First-principles data

* a-InGaZnO<sub>4</sub> (low density, 5.24 g/cc), O atom (bonded to 2 In and 1 Zn; 3.50 Å from the defect) at an O vacancy holding two H (charge 0; as two H on metals; the missing O was bonded to 2 In and 2 Zn; nearest metals In at 1.9 Å, In at 2.2 Å, Zn at 2.3 Å, Zn at 2.3 Å and Ga at 3.4 Å): r2SCAN (remark: such values missed their lab check; a learned potential made the glass) ¹⁷O QCC (C_Q) 5.31 MHz, asymmetry parameter η of the electric field gradient tensor 0.58
* amorphous In-Ga-Zn oxide (In:Ga:Zn = 1:1:2), O atom (neighbours Zn at 1.96 Å (which has 4 O), Zn at 2.07 Å (4 O), In at 2.08 Å (5 O), In at 2.15 Å (5 O); 2.89 Å from the defect) at interstitial H (charge -1; as H on metal; nearest metals Ga at 1.6 Å, Zn at 2.1 Å, Zn at 3.0 Å, In at 3.2 Å and Zn at 3.3 Å): LAK on r2SCAN geometries (remark: such values missed their lab check; a learned potential made the glass; usually not the lowest form at this charge; includes a lasting rearrangement of the glass) ¹⁷O QCC (C_Q) 2.49 MHz, asymmetry parameter η of the electric field gradient tensor 0.26
* amorphous indium gallium zinc oxide with an atomic ratio of In:Ga:Zn = 1:3:2, O atom (bonded to 2 Ga and 1 Zn; 3.72 Å from the defect) at an O vacancy (charge +2; the missing O was bonded to 1 In and 2 Ga; nearest metals Ga at 2.2 Å, In at 2.6 Å, Ga at 3.0 Å, Zn at 3.4 Å and In at 3.5 Å): LAK on r2SCAN geometries (remark: such values missed their lab check; a learned potential made the glass; includes a lasting rearrangement of the glass) ¹⁷O QCC (C_Q) 4.84 MHz
* amorphous indium gallium zinc oxide with an atomic ratio of In:Ga:Zn = 4:2:3, O atom (bonded to 1 In, 1 Ga and 2 Zn; to 1 In, 1 Ga and 1 Zn without the defect; 2.86 Å from the defect) at interstitial H (charge -1; as H on metal; nearest metals Zn at 1.7 Å, In at 2.0 Å, Ga at 2.5 Å, Zn at 3.0 Å and In at 3.1 Å): HSE06 on r2SCAN geometries (remark: such values missed their lab check; a learned potential made the glass; usually not the lowest form at this charge; includes a lasting rearrangement of the glass) ¹⁷O QCC (C_Q) -2.22 MHz
* amorphous Ga<sub>2</sub>O<sub>3</sub>, O atom (bonded to 3 Ga; 3.19 Å from the defect) at an O vacancy holding one H (charge -1; as H on metal; the missing O was bonded to 3 Ga; nearest metals Ga at 1.6 Å, Ga at 1.9 Å, Ga at 2.4 Å, Ga at 3.2 Å and Ga at 3.5 Å): HSE06 on r2SCAN geometries (remark: such values missed their lab check; a learned potential made the glass; metals trap two of the electrons, and in HSE06 such forms are almost never as stable as charge +1) ¹⁷O QCC (C_Q) 5.45 MHz
* amorphous In-Ga-Zn oxide (In:Ga:Zn = 2:2:1), O atom (bonded to 3 In at 2.04 to 2.07 Å), defect-free, quenched sample 2: r2SCAN with semicore states (remark: such values missed their lab check; a learned potential made the glass) ¹⁷O QCC (C_Q) 3.95 MHz
* amorphous indium gallium zinc oxide with an atomic ratio of In:Ga:Zn = 2:1:2, O atom (bonded to 1 In and 2 Ga; 3.03 Å from the defect) at interstitial H (charge -1; as H on metal; nearest metals Ga at 1.6 Å, Ga at 2.1 Å, Zn at 2.9 Å, Ga at 3.2 Å and Ga at 3.2 Å): HSE06 on r2SCAN geometries (remark: such values missed their lab check; a learned potential made the glass; usually not the lowest form at this charge; the sign means little, as η is near 1) ¹⁷O QCC (C_Q) 5.08 MHz
* amorphous indium gallium zinc oxide with an atomic ratio of In:Ga:Zn = 2:1:3, O atom (bonded to 3 In and 1 Zn; 2.68 Å from the defect) at an O vacancy (charge 0; the missing O was bonded to 1 In and 2 Zn; nearest metals In at 1.2 Å, Zn at 2.3 Å, Zn at 2.4 Å, In at 3.0 Å and Zn at 3.1 Å): LAK on r2SCAN geometries (remark: such values missed their lab check; a learned potential made the glass; includes a lasting rearrangement of the glass) ¹⁷O QCC (C_Q) 3.02 MHz
* amorphous In-Ga oxide (In:Ga = 3:1), O atom (neighbours Ga at 1.89 Å (which has 5 O), In at 2.16 Å (5 O), In at 2.22 Å (6 O), In at 2.25 Å (5 O); 3.89 Å from the defect) at an O vacancy (charge +2; the missing O was bonded to 1 In and 2 Ga; nearest metals Ga at 2.1 Å, In at 2.3 Å, Ga at 2.8 Å, In at 3.4 Å and Ga at 3.4 Å): HSE06 on r2SCAN geometries (remark: such values missed their lab check; a learned potential made the glass; includes a lasting rearrangement of the glass) ¹⁷O QCC (C_Q) -2.30 MHz, asymmetry parameter η of the electric field gradient tensor 0.55
* amorphous indium gallium zinc oxide with an atomic ratio of In:Ga:Zn = 2:1:1, O atom (bonded to 3 In; 3.77 Å from the defect) at interstitial H (charge +1; as a hydroxyl; nearest metals Zn at 2.2 Å, Ga at 2.4 Å, Zn at 2.4 Å, In at 2.6 Å and In at 2.8 Å): r2SCAN (remark: such values missed their lab check; a learned potential made the glass) ¹⁷O QCC (C_Q) 4.29 MHz, asymmetry parameter η of the electric field gradient tensor 0.28
* amorphous oxide of In and Ga in the atomic ratio 2:1, O atom (bonded to 1 In and 2 Ga; to 2 In and 2 Ga without the defect; 3.35 Å from the defect) at an O vacancy holding one H (charge -1; as H on metal; the missing O was bonded to 3 In and 1 Ga; nearest metals In at 1.7 Å, Ga at 2.2 Å, In at 2.2 Å, Ga at 2.5 Å and Ga at 3.5 Å): r2SCAN (remark: such values missed their lab check; a learned potential made the glass; metals trap two of the electrons, and in HSE06 such forms are almost never as stable as charge +1) ¹⁷O QCC (C_Q) 5.00 MHz, asymmetry parameter η of the electric field gradient tensor 0.41
* amorphous indium gallium zinc oxide with an atomic ratio of In:Ga:Zn = 3:1:2, O atom (neighbours Ga at 1.82 Å (which has 4 O), In at 2.12 Å (5 O), In at 2.20 Å (6 O); 3.98 Å from the defect) at interstitial H (charge -1; as H on metal; nearest metals In at 1.8 Å, In at 2.0 Å, In at 2.8 Å, In at 3.0 Å and In at 3.4 Å): r2SCAN (remark: such values missed their lab check; a learned potential made the glass; usually not the lowest form at this charge; includes a lasting rearrangement of the glass) ¹⁷O QCC (C_Q) 5.00 MHz, asymmetry parameter η of the electric field gradient tensor 0.20
* amorphous In-Ga-Zn oxide (In:Ga:Zn = 4:1:1), O atom (bonded to 2 In, 1 Ga and 1 Zn at 1.89 to 2.40 Å), defect-free, quenched sample 3: HSE06 on r2SCAN geometries (remark: such values missed their lab check; a learned potential made the glass) ¹⁷O QCC (C_Q) 2.12 MHz
* amorphous indium gallium zinc oxide with an atomic ratio of In:Ga:Zn = 1:2:1, O atom (bonded to 1 In and 2 Ga; 3.50 Å from the defect) at an O vacancy holding one H (charge +1; as H on metal; the missing O was bonded to 1 In, 2 Ga and 1 Zn; nearest metals Ga at 1.8 Å, Ga at 2.1 Å, In at 2.2 Å, Zn at 2.4 Å and Zn at 3.6 Å): HSE06 on r2SCAN geometries (remark: such values missed their lab check; a learned potential made the glass) ¹⁷O QCC (C_Q) 6.79 MHz
* amorphous indium gallium zinc oxide with an atomic ratio of In:Ga:Zn = 2:3:1, O atom (bonded to 1 In and 2 Ga; 2.48 Å from the defect) at an O vacancy (charge 0; the missing O was bonded to 2 In and 1 Ga; nearest metals In at 2.2 Å, In at 2.3 Å, Ga at 2.9 Å, In at 3.0 Å and Zn at 3.4 Å): LAK on r2SCAN geometries (remark: such values missed their lab check; a learned potential made the glass; it may ionize in a larger cell) ¹⁷O QCC (C_Q) 5.62 MHz
* amorphous indium gallium zinc oxide with an atomic ratio of In:Ga:Zn = 1:1:4, O atom (bonded to 4 Zn at 1.92 to 2.03 Å), quenched structure 4, no defects: r2SCAN (remark: such values missed their lab check; a learned potential made the glass) ¹⁷O QCC (C_Q) 1.59 MHz, asymmetry parameter η of the electric field gradient tensor 0.41